{"formula": "YScRuRh", "sg": "F-43m", "xc": "DFT-r2SCAN", "states at the Fermi level per eV per atom of its element (Y 4d)": 0.34, "states at the Fermi level per eV per atom of its element (Sc 3d)": 0.32, "states at the Fermi level per eV per atom of its element (Ru 4d)": 0.44, "states at the Fermi level per eV per atom of its element (Rh 4d)": 0.26}
{"formula": "MnSnSe3", "sg": "P2_1/m", "xc": "r2SCAN+rVV10", "states at the Fermi level per eV per atom of its element (Mn 3d)": 0.31, "states at the Fermi level per eV per atom of its element (Sn 5s)": 0.16, "states at the Fermi level per eV per atom of its element (Sn 5p)": 0.077, "states at the Fermi level per eV per atom of its element (Se 4p)": 0.37}
{"formula": "ZrPd6Pt5", "sg": "Immm", "xc": "DFT-r2SCAN", "states at the Fermi level per eV per atom of its element (Zr 4d)": 0.25, "states at the Fermi level per eV per atom of its element (Pd 4d)": 0.90, "states at the Fermi level per eV per atom of its element (Pt 5d)": 1.24}
{"formula": "Eu5Pb3", "sg": "I4/mcm", "xc": "DFT-r2SCAN", "states at the Fermi level per eV per atom of its element (Eu 5d)": 0.44, "states at the Fermi level per eV per atom of its element (Eu 4f)": 1.35, "states at the Fermi level per eV per atom of its element (Pb 6s)": 0.012, "states at the Fermi level per eV per atom of its element (Pb 6p)": 0.86}
{"formula": "CaYPd2Ga2", "sg": "P-3m1", "xc": "DFT-r2SCAN", "states at the Fermi level per eV per atom of its element (Ca 3d)": 0.34, "states at the Fermi level per eV per atom of its element (Y 4d)": 0.61, "states at the Fermi level per eV per atom of its element (Pd 4d)": 0.21, "states at the Fermi level per eV per atom of its element (Ga 4s)": 0.035, "states at the Fermi level per eV per atom of its element (Ga 4p)": 0.86}
{"formula": "CrP4", "sg": "C2/m", "xc": "DFT-r2SCAN", "states at the Fermi level per eV per atom of its element (Cr 3d)": 0.56, "states at the Fermi level per eV per atom of its element (P 3p)": 0.12}
{"formula": "Sr2Pd3PtSb4", "sg": "P-4m2", "xc": "DFT-r2SCAN", "states at the Fermi level per eV per atom of its element (Sr 4d)": 0.34, "states at the Fermi level per eV per atom of its element (Pd 4d)": 0.24, "states at the Fermi level per eV per atom of its element (Pt 5d)": 0.40, "states at the Fermi level per eV per atom of its element (Sb 5s)": 0.049, "states at the Fermi level per eV per atom of its element (Sb 5p)": 0.44}
{"formula": "SrNiSiN", "sg": "P4/nmm", "xc": "DFT-r2SCAN", "states at the Fermi level per eV per atom of its element (Sr 4d)": 0.20, "states at the Fermi level per eV per atom of its element (Ni 3d)": 0.48, "states at the Fermi level per eV per atom of its element (Si 3p)": 0.30, "states at the Fermi level per eV per atom of its element (N 2p)": 0.21}
{"formula": "MgAg5", "sg": "C2/m", "xc": "DFT-r2SCAN", "states at the Fermi level per eV per atom of its element (Ag 4d)": 0.036}
{"formula": "BaAsSe3", "sg": "Pna2_1", "xc": "r2SCAN+rVV10", "states at the Fermi level per eV per atom of its element (Ba 5d)": 0.039, "states at the Fermi level per eV per atom of its element (As 4s)": 0.086, "states at the Fermi level per eV per atom of its element (As 4p)": 0.13, "states at the Fermi level per eV per atom of its element (Se 4p)": 0.28}
{"formula": "Co4PdPt5", "sg": "P4/mmm", "xc": "DFT-r2SCAN", "states at the Fermi level per eV per atom of its element (Co 3d)": 1.00, "states at the Fermi level per eV per atom of its element (Pd 4d)": 0.58, "states at the Fermi level per eV per atom of its element (Pt 5d)": 0.36}
{"formula": "ScMn6Al6", "sg": "Imm2", "xc": "DFT-r2SCAN", "states at the Fermi level per eV per atom of its element (Sc 3d)": 0.61, "states at the Fermi level per eV per atom of its element (Mn 3d)": 0.57, "states at the Fermi level per eV per atom of its element (Al 3p)": 0.22}
{"formula": "Sn6As5", "sg": "C2/m", "xc": "r2SCAN+rVV10", "states at the Fermi level per eV per atom of its element (Sn 5s)": 0.12, "states at the Fermi level per eV per atom of its element (Sn 5p)": 0.24, "states at the Fermi level per eV per atom of its element (As 4s)": 0.029, "states at the Fermi level per eV per atom of its element (As 4p)": 0.33}
{"formula": "RbNi(CO3)2", "sg": "C2/c", "xc": "r2SCAN+U", "states at the Fermi level per eV per atom of its element (Ni 3d)": 0.31, "states at the Fermi level per eV per atom of its element (C 2p)": 0.006, "states at the Fermi level per eV per atom of its element (O 2p)": 0.70}
{"formula": "Zr6O", "sg": "P-31c", "xc": "DFT-r2SCAN", "states at the Fermi level per eV per atom of its element (Zr 4d)": 0.46, "states at the Fermi level per eV per atom of its element (O 2p)": 0.008}
{"formula": "CaAgBi", "sg": "P6_3/mmc", "xc": "r2SCAN+rVV10", "states at the Fermi level per eV per atom of its element (Ca 3d)": 0.041, "states at the Fermi level per eV per atom of its element (Ag 4d)": 0.007, "states at the Fermi level per eV per atom of its element (Bi 6s)": 0.005, "states at the Fermi level per eV per atom of its element (Bi 6p)": 0.030}
{"formula": "YMnFeB2", "sg": "I-4m2", "xc": "DFT-r2SCAN", "states at the Fermi level per eV per atom of its element (Y 4d)": 0.48, "states at the Fermi level per eV per atom of its element (Mn 3d)": 0.53, "states at the Fermi level per eV per atom of its element (Fe 3d)": 0.67, "states at the Fermi level per eV per atom of its element (B 2p)": 0.17}
{"formula": "In3Ga12Sn", "sg": "P4/mmm", "xc": "DFT-r2SCAN", "states at the Fermi level per eV per atom of its element (In 5s)": 0.10, "states at the Fermi level per eV per atom of its element (In 5p)": 0.26, "states at the Fermi level per eV per atom of its element (Ga 4s)": 0.10, "states at the Fermi level per eV per atom of its element (Ga 4p)": 0.29, "states at the Fermi level per eV per atom of its element (Sn 5s)": 0.099, "states at the Fermi level per eV per atom of its element (Sn 5p)": 0.29}
{"formula": "SnRuS", "sg": "P2_1/c", "xc": "DFT-r2SCAN", "states at the Fermi level per eV per atom of its element (Sn 5s)": 0.026, "states at the Fermi level per eV per atom of its element (Sn 5p)": 0.30, "states at the Fermi level per eV per atom of its element (Ru 4d)": 0.63, "states at the Fermi level per eV per atom of its element (S 3p)": 0.25}
{"formula": "Zr2FeP2", "sg": "C2/m", "xc": "DFT-r2SCAN", "states at the Fermi level per eV per atom of its element (Zr 4d)": 0.23, "states at the Fermi level per eV per atom of its element (Fe 3d)": 0.37, "states at the Fermi level per eV per atom of its element (P 3p)": 0.056}
{"formula": "Ni3O2(BO3)", "sg": "Pbam", "xc": "r2SCAN+U", "states at the Fermi level per eV per atom of its element (Ni 3d)": 0.13, "states at the Fermi level per eV per atom of its element (B 2p)": 0.006, "states at the Fermi level per eV per atom of its element (O 2p)": 0.15}
{"formula": "LaMg7Zn5", "sg": "Imm2", "xc": "DFT-r2SCAN", "states at the Fermi level per eV per atom of its element (La 5d)": 0.80, "states at the Fermi level per eV per atom of its element (La 4f)": 0.085, "states at the Fermi level per eV per atom of its element (Zn 3d)": 0.004}
{"formula": "Cu4ZnAl3", "sg": "Pmma", "xc": "DFT-r2SCAN", "states at the Fermi level per eV per atom of its element (Cu 3d)": 0.054, "states at the Fermi level per eV per atom of its element (Zn 3d)": 0.007, "states at the Fermi level per eV per atom of its element (Al 3p)": 0.23}
{"formula": "Pd8GaTe2", "sg": "Immm", "xc": "DFT-r2SCAN", "states at the Fermi level per eV per atom of its element (Pd 4d)": 0.41, "states at the Fermi level per eV per atom of its element (Ga 4s)": 0.055, "states at the Fermi level per eV per atom of its element (Ga 4p)": 0.25, "states at the Fermi level per eV per atom of its element (Te 5s)": 0.055, "states at the Fermi level per eV per atom of its element (Te 5p)": 0.71}